DFT results

Calculations on Ge3Si13 in Cm (+2% uniaxial strain along [100], other dimensions held) with GFN1-xTB (tight binding) yield a theoretical smallest direct gap of 0.602 eV.

Calculations on rock salt CaTe with DFT (PBE) yield a density of 4.250 g/cm³, a mean distance to the nearest neighbour of 3.200 Å, a lattice constant a of 6.399 Å and a mean distance from the Ca site to its 6 nearest neighbours of 3.200 Å. In experiments on it, the density is 4.33 g/cm³ (B1) and a = 6.345 Å (rocksalt).

With HSE06 hybrid DFT, we obtain for S in P3121, No. 152 a theoretical smallest direct gap of 3.329 eV.

Calculations on B2 CoAl in Pm-3m (-0.5% biaxial strain in the (110) plane) with DFT (PBEsol) yield a density of states within about 0.2 eV of the Fermi level of 0.443 states/eV per atom and a mean Fermi velocity of 3.111 10⁵ m/s.

With HSE06@PBE, we obtain for cubic BaSnO3 in Pm-3m a theoretical band gap of 2.53 eV. In experiments on BaSnO3 (Pm-3m), the band gap is 3.1 eV (perovskite).

Calculations on Mg10GeBi in C2, No. 5 (under an applied pressure of 1.5 GPa) with DFT (PBEsol) yield a volume of 21.8 Å³ per atom.

With DFT (PBEsol), we obtain for rhodochrosite (MnCO3) in R-3c, No. 167 a mean electron mass of 1.42 electron masses.

Calculations on Zn6S5Se in P3m1, No. 156 with DFT (PBEsol) yield an energy of formation of -0.78 eV per atom.

With r2SCAN meta-GGA, we obtain for Al3PAs2 in P3m1, No. 156 a volume of 22.0 Å³ per atom.

Calculations on Ti2ZrN3 in Immm, No. 71 (ε_biax = -2% in the (001) plane) with DFT (PBE) yield a density of states within about 0.2 eV of the Fermi level of 0.420 states/eV per atom, an energy relative to the unstrained cell of 14.84 meV/atom and a mean in-plane stress, positive in tension of -11.45 GPa.

Calculations on Mo3ReS8 in Pm (+0.8% biaxial strain in the (001) plane) with GFN1-xTB (tight binding) (remark: doubtful: it relaxed to a cell whose proportions differ from the given one's by over 8%) yield a density of states within about 0.4 eV of the Fermi level of 0.232 states/eV per atom, an energy relative to the unstrained cell of 1.210 meV/atom and a mean in-plane stress, positive in tension of 1.410 GPa.

With DFT (PBEsol), we obtain for Cu2O in Fm-3m, No. 225 a density of states within about 0.2 eV of the Fermi level of 0.953 states/eV per atom and a mean Fermi velocity of 1.214 10⁵ m/s.